{"compound": "β-Si3N4(0001) with 6.0 OH and 6.0 NH per nm²", "system": "dimethylbis(methylcyclopentadienyl)hafnium adsorbed, 1.50 nm² cell", "method": "transition-state theory on ωB97M-V//r2SCAN+rVV10", "remark": "not checked against measurements; the slab has a lower form", "Arrhenius E_a for molecular desorption at 250 °C [eV]": 0.78, "log10 of the rate constant for non-dissociative desorption in s⁻¹ at 150 °C": 8.6, "log10 of the rate constant for non-dissociative desorption in s⁻¹ at 250 °C": 10.4, "log10 of the rate constant for non-dissociative desorption in s⁻¹ at 350 °C": 11.6, "log10 of the rate constant for non-dissociative desorption in s⁻¹ at 450 °C": 12.5}
{"compound": "the reaction cyclo[CH2CH2CH2CH2CHCH]* → cyclo[CH2CH2CH2CHCHCH]* + H* on Si-terminated Mo5Si3(110)", "method": "RPBE//rev-vdW-DF2", "energy barrier for the surface reaction from the adsorbed initial state [eV]": 0.97, "transition-state energy referenced to the vapour-phase reactant [eV]": 0.64}
{"compound": "the fcc Cu(111) / 1 atomic plane of hcp Ti(0001) / fcc Cu(111) junction", "system": "listed from the bottom up, matched at 4:3:4 surface cells, strained by up to 0.4%, each crystal's close-packed rows turned from the last one's by 30° then 30°, the two leads twinned", "method": "PBEsol + Landauer transport", "remark": "the same calculation in r2SCAN missed its lab check on sharp joins of pure metals; an idealized interface; a layer is distorted or partly rebuilt; its magnetic state is unsure", "spin-resolved specific resistance (spin up) [fΩ m²]": 2.11, "AR_↓ [fΩ m²]": 1.94}
{"compound": "Pd diffusion along the Σ9 (221)[1-10] symmetric tilt grain boundary in fcc Au", "method": "r2SCAN", "remark": "this method missed its lab check; may depend on the cell's width", "activation energy in the easiest direction minus the bulk value [eV]": -0.29, "activation energy in the easiest direction minus the bulk value, plus the segregation energy [eV]": -0.25}
{"compound": "rhodium (100) surface, bare before adsorption, with 3.5 × 10¹⁴ O atoms/cm² adsorbed", "system": "A = 1.15 nm² per surface cell", "method": "r2SCAN+rVV10", "remark": "its electronic state is in doubt", "initial-state mean Bader charge of the surface rhodium atoms that go on to bond 1 added O [e]": -0.04, "mean atoms-in-molecules (AIM) Bader charge after the modification for surface Rh having 1 added O in its coordination shell [e]": 0.17, "d_bb(Rh–Rh), mean over intact back bonds, before modification, surface Rh bonded to 1 added O [Å]": 2.650, "mean bond distance from surface Rh carrying 1 added O to its back-bonded Rh neighbours, intact bonds, after modification [Å]": 2.666}
{"compound": "the aqueous cleavage of the Si-N bond of Si(NH2)F2-NHSiH3 (a cluster model of silicon nitride) by F⁻", "system": "3 further explicit waters, etchant at 1 mol/L, associative path", "method": "ωB97M-V/SMD//B3LYP-D4", "remark": "this method missed its lab check", "relative Gibbs energy of intermediate 3 (adduct, 25 °C, separated reactants = 0) [kJ mol⁻¹]": -15.0, "ΔG (separated reactants → TS4, Si–F bond forms, T = 25 °C) [kJ mol⁻¹]": 16.3, "Gibbs free energy change from the separated reactants to the fourth intermediate (an adduct) at 25 °C [kJ mol⁻¹]": -17.9, "Gibbs free energy at 25 °C of adduct intermediate Int5 referenced to the infinitely separated reactants [kJ mol⁻¹]": 6.6, "Gibbs energy of the sixth transition state relative to the separated reactants (H transfer, 25 °C) [kJ/mol]": 13.8, "relative Gibbs energy of adduct IM6 at 25 °C (separated reactants = 0) [kJ mol⁻¹]": 10.6}
{"compound": "gas-phase reaction Al(CH3CH(CH2)CH3)2Cp → AlH(CH3CH(CH2)CH3)Cp + CH3C(CH2)CH3", "method": "r2SCAN-D4//PBE0-D3(BJ)", "remark": "the same calculation in ωB97M-V missed its lab check", "molar enthalpy of reaction at 298 K [kJ mol⁻¹]": 103.3}
{"compound": "adsorbate-free Mo (110) facet", "system": "C atom (in C5H4; bonded to H and 2 C, and to 2 Mo of the surface; one of 2 alike) of the adsorbed product of the step C5H5* → C5H4* + H* (earlier: Cp is adsorbed alone), coverage = 0.89/nm2", "method": "r2SCAN on r2SCAN+rVV10 geometries", "remark": "the product may have lower forms", "ground-state Bader charge of C [e]": -0.32, "final-state partial charge on C from Bader analysis, including the charge of the core hole [e]": -1.28, "number of electrons gained by the adsorbate on core-hole formation from Bader analysis, which overestimates the charge transfer": 0.78}
{"compound": "isolated system of one neutral silicon atom and one neutral zirconium atom", "system": "lowest-energy state found, zero impact parameter, as a function of c.m. collision energy", "method": "scalar-relativistic ωB97M-V", "remark": "not checked against measurements", "classical turning point at 1 eV [Å]": 1.790, "classical turning point at 3 eV [Å]": 1.701, "classical turning point at 10 eV [Å]": 1.520, "classical turning point at 30 eV [Å]": 1.295, "classical turning point at 100 eV [Å]": 1.022, "classical turning point at 300 eV [Å]": 0.755}
{"compound": "YAl3N4", "space_group": "Cm", "system": "Ta on Y's site, an ordered alloy", "method": "HSE06", "highest stable charge state [e]": 2, "lower limit of the stable charge states [e]": 0.00}
{"compound": "Al substituting for Sc at the asymmetric 35.4° grain boundary (1 -4 1)/(-11 -4 5) (Σ27) in L12 Al3Sc", "system": "antisite coverage 1.88 atoms/nm², most stable arrangement identified", "method": "r2SCAN", "remark": "not checked against measurements", "total segregation energy divided by the number of antisite atoms (from substitutional sites in bulk Al₃Sc, negative if bound) [eV]": -1.44}
{"compound": "the reaction Ru(CO)2* → Ru(CO)* + CO* on Ru(0001)", "method": "harmonic transition-state theory on rev-vdW-DF2", "remark": "this method missed its lab check on barriers", "log10 k_fwd (s⁻¹) at 200 °C": 9.1, "log10 k_fwd (s⁻¹) at 300 °C": 9.9, "log10 k_fwd (s⁻¹) at 400 °C": 10.5, "log10(k_rev/s⁻¹) at 300 °C, per site at unit coverages": 10.4}
{"compound": "isolated system of one neutral phosphorus atom and one neutral calcium atom", "system": "lowest electronic state found, relative to the separated-atom limit", "method": "scalar-relativistic Hartree-Fock", "remark": "not checked against measurements", "interatomic potential energy U(r) at r = 1 Å [eV]": 86.19, "interatomic potential energy U(r) at r = 1.1 Å [eV]": 56.21, "interatomic potential energy U(r) at r = 1.2 Å [eV]": 37.43, "interatomic potential energy U(r) at r = 1.3 Å [eV]": 25.66, "interatomic potential energy U(r) at r = 1.4 Å [eV]": 18.16, "interatomic potential energy U(r) at r = 1.5 Å [eV]": 13.23}
{"compound": "bare RuAl(110) surface", "system": "N atom (bonded to H, and to Al and 2 Ru of the surface) of intact adsorbed NH, coverage = 1.00/nm2", "method": "PBEsol ΔSCF on r2SCAN+rVV10 geometries", "remark": "not checked against measurements", "N 1s chemical shift from nitrogen bonded to 3 H in the free NH₃ molecule, vacuum-referenced by adding the adsorbate-free surface's work function [eV]": -3.37}
{"compound": "a 3-atom Co cluster on 4H-SiC(0001), with one H on each top Si atom", "system": "lowest form found, including any reaction with the surface", "method": "PBEsol", "remark": "the same calculation in r2SCAN+rVV10 missed its lab check; it reacts with the surface, and a lower structure may well be missing", "energy gain per atom on clustering of isolated adatoms (positive if clustering is favorable) [eV]": 0.60, "energy per atom relative to the bulk metal [eV]": 1.56, "average binding energy per atom of the supported cluster, free-atom reference (positive = bound) [eV]": 4.26}
{"compound": "ZrO₂:Te (Pca2₁, Te on 3.12% of cation sites)", "system": "zero stress, single Zr₃₁TeO₆₄ SQS, single domain, axis 1 ∥ long axis, axis 3 ∥ P (fluorite reference)", "method": "PBEsol", "remark": "not checked against measurements", "d33 [pm/V]": -2.1, "d31 [pm/V]": -2.6, "d32 [pm/V]": -2.8, "d15 [pm/V]": -3.2, "d24 [pm/V]": 9.1, "thin-film piezoelectric coefficient d33,f along c, substrate-clamped [pm/V]": -3.87}